Formula & Space group & System & Method & Remark & Result & experiment \\
\hline
Sr2TiNbO6 & P4/mmm & +1.5% shear strain between [110] and [001] & r2SCAN meta-GGA & - & avg. NN distance r_NN 2.133 angstrom; shortest Ti–neighbor distance in the first coordination shell 1.977 angstrom; maximum distance from Ti to its first-shell neighbors 1.991 angstrom & - \\
Ge5Si & P-62m & - & DFT (PBE) & - & volume per atom 23.3 A^3/atom & - \\
MnPd & P-6m2 & - & SevenNet-l3i5 (machine-learned potential) & not the ground state & formation energy from the elements 0.04 eV per atom & - \\
LaYTa2O8 & C2, #5 & -2.4% biaxial strain in the (100) plane & HSE06@PBE & - & computed E_gap 5.88 eV & - \\
Ru2NiGe2Si & P3m1, #156 & at 6 GPa & optB88-vdW & - & computed E_gap 0.00 eV & - \\
ordered W0.5Mo0.5S2 & - & atomically thin sheet, +2% uniaxial strain in its plane, at right angles to a shortest lattice vector & DFT (PBEsol) & - & cell length a 3.131 angstrom; b-axis length 5.554 angstrom; avg. NN distance r_NN 2.396 angstrom; thickness between the outermost atoms 3.109 angstrom; shortest W–neighbor distance in the first coordination shell 2.397 angstrom; maximum distance from W to its first-shell neighbors 2.406 angstrom & - \\
ordered Mg0.75Zn0.25O & Pmm2, #25 & -0.75% biaxial strain in the (010) plane & DFT (PBEsol) & - & volume per atom 11.0 A^3/atom & - \\
AlBCSe & P3m1, #156 & on the lattice of AlBCS & rVV10 & - & avg. NN distance r_NN 2.072 angstrom; mean bond length between the Se site and its 3 nearest neighbours 2.584 angstrom & - \\
ordered Zr0.5Ti0.5N & P-6m2, #187 & +1.5% biaxial strain in the (0001) plane & DFT-LDA & - & density of electronic states g(E) within roughly 0.2 eV on either side of the Fermi level 0.248 states/eV per atom; strain energy per atom 9.010 meV atom⁻¹; mean biaxial stress (tension positive) 9.422 GPa & - \\
TaVO5 & P2/m & on the lattice of TaNbO5 & DFT (PBE) & - & avg. NN distance r_NN 1.873 angstrom; mean bond length between the V site and its 6 nearest neighbours 2.019 angstrom & - \\
TiWO5 & Pmn21, #31 & - & PET-OMat-S (machine-learned potential) & - & Hill shear modulus 60.09 GPa; Young's modulus (Voigt–Reuss–Hill average) 160.0 GPa; highest zone-center phonon frequency of the computed cell 945.4 cm^-1; Poisson's ratio (Hill) 0.331; longitudinal acoustic velocity (polycrystalline average) 6.609 km/s; polycrystalline shear wave velocity 3.321 km/s & - \\
ScInO3 & P63/mmc, #194 & +1.5% biaxial strain in the (10-10) plane & DFT (PBE) & - & computed E_gap 2.34 eV & - \\
L12 Ni3Fe & Pm-3m, #221 & +2% biaxial strain in the (001) plane & LAK & - & magnetic moment 1.41 Bohr magnetons per atom & unstrained Ni3Fe (Cu3Au type, Pm-3m): saturation moment per atom 1.2 μB (ordered, approximate) \\
Zn3CoBr8 & - & sheet & HSE06 hybrid DFT & doubtful: the run may have ended in a false, metastable or unconverged electronic or spin state & ionisation energy 7.39 eV & - \\
Ge2SiN4 & Imma, #74 & - & PET-OMat-S (machine-learned potential) & - & volume per atom 9.6 A^3/atom & - \\
NbReSSe3 & P3m1, #156 & - & PBE+D3(BJ) & - & volume per atom 19.7 A^3/atom & - \\
GeV4C4Sn & P3m1, #156 & - & MACE-MPA-0 (machine-learned potential) & - & K_0 133 GPa & - \\
Mo4S3Se3Te2 & Pm, #6 & -2% biaxial strain in the (001) plane & PBE+D3(BJ) & - & maximum distance from Te to its first-shell neighbors 2.705 angstrom; out-of-plane strain ε_⊥ for the (001) orientation 0.866 % & - \\
BaCaHf2O6 & Pmm2, #25 & at 4 GPa & PBE0 & - & computed E_gap 6.13 eV & - \\
ordered GeS0.25Se0.75 & Pmm2, #25 & at 6 GPa & rev-vdW-DF2 & - & maximum distance from Ge to its first-shell neighbors 2.739 angstrom; (V − V_0)/V_0 -12.26 % & - \\
W2MoS6 & Cm & -1.2% biaxial strain in the (001) plane & PBE+D3(BJ) & - & volume per atom 16.9 A^3/atom & - \\
KGeAsCl2 & P-6m2, #187 & at 1.5 GPa & DFT (PBEsol) & - & volume per atom 27.1 A^3/atom & - \\
ScGe2SbTe5 & P3m1 & -1.5% biaxial strain in the (0001) plane & rev-vdW-DF2 & - & volume per atom 28.6 A^3/atom & - \\
GaBNP & P3m1, #156 & - & PBE+SOC & - & volume per atom 12.0 A^3/atom & - \\